Cr substituting for Rh in NaRhSe2 (space group R-3m) (1 in 7) was studied in TASK, where its M_tot per cell equals 3.005 μB and its maximum spin magnetic moment on a single atom equals 3.446 μB.